Simulation summary

Hf$_{2}$VTiN$_{4}$ in Pmm2 | mBEEF | density of states within about 0.2 eV of the Fermi level 0.280 states/eV per atom | spin polarisation near the Fermi level -19.13 % | largest spin moment on one atom 2.139 μB
ScTi$_{3}$Ag$_{4}$ in I4mm | AM05 | density of states within about 0.2 eV of the Fermi level 0.705 states/eV per atom
PdCu$_{4}$ in I4/m | MS-B86bl | density of states within about 0.2 eV of the Fermi level 0.325 states/eV per atom
YNiAgZn in R3m | r²SCAN | density of states within about 0.2 eV of the Fermi level 0.558 states/eV per atom | mean Fermi velocity 5.245 10⁵ m/s
YPd in Cmcm | HSE | density of states within about 0.2 eV of the Fermi level 0.546 states/eV per atom | mean Fermi velocity 5.572 10⁵ m/s
YCu4Al in F-43m, on the lattice of ScCu4Al | rev-vdW-DF2 | density of states within about 0.2 eV of the Fermi level 0.151 states/eV per atom
Zr$_{2}$NbC$_{2}$ in C2/c | GGA-PBEsol | density of states within about 0.2 eV of the Fermi level 0.445 states/eV per atom
CsNaMoCl$_{6}$ in P312, under biaxial strain of +1.2% in the (0001) plane | TASK (remark: doubtful: the run may have ended in a false, metastable or unconverged electronic or spin state) | density of states within about 0.2 eV of the Fermi level 0.866 states/eV per atom | spin polarisation near the Fermi level 100 % | largest spin moment on one atom 1.920 μB
Nb5Mo3 in P4/mmm, +2% biaxial strain in the (100) plane | r2SCAN+D3(BJ)-ATM | density of states within about 0.2 eV of the Fermi level 0.812 states/eV per atom | energy relative to the unstrained cell 17.15 meV/atom | mean in-plane stress, positive in tension 7.522 GPa
Hf$_{2}$AuC in R3m | r²SCAN | density of states within about 0.2 eV of the Fermi level 0.881 states/eV per atom | mean Fermi velocity 2.875 10⁵ m/s | Drude plasma energy (mean over directions) 4.332 eV | Drude plasma energy (in the basal plane) 4.870 eV | Drude plasma energy (along c) 2.977 eV | resistivity times mean free path, ρλ (mean over directions) 9.959 10⁻¹⁶ Ω m²
CaCuAsN in P4/nmm | r2SCAN+SOC | density of states within about 0.2 eV of the Fermi level 0.192 states/eV per atom
PtLiZn in I4mm, on the lattice of PtAuZn | HISS | density of states within about 0.2 eV of the Fermi level 0.214 states/eV per atom | mean Fermi velocity 10.38 10⁵ m/s
WC-type tantalum(IV) carbide | r²SCAN | density of states within about 0.2 eV of the Fermi level 0.794 states/eV per atom | mean Fermi velocity 3.779 10⁵ m/s
TiHf$_{3}$B$_{4}$ in Pmm2 | GGA-PBEsol | density of states within about 0.2 eV of the Fermi level 0.600 states/eV per atom | shear modulus (Hill average) 164.3 GPa | Young's modulus (Hill average) 387.8 GPa | Poisson's ratio (Hill average) 0.180 | longitudinal speed of sound in a polycrystal 6.266 km/s | transverse speed of sound in a polycrystal 3.915 km/s
Ni$_{5}$Al$_{2}$ in R-3m | GGA-PBEsol | density of states within about 0.2 eV of the Fermi level 0.601 states/eV per atom | shear modulus (Hill average) 56.76 GPa | Young's modulus (Hill average) 155.1 GPa | elastic constant C11 345.1 GPa | elastic constant C12 151.8 GPa | elastic constant C13 88.00 GPa
Hf4ZnAlC2 in P-6m2 | SCAN+rVV10 | density of states within about 0.2 eV of the Fermi level 0.504 states/eV per atom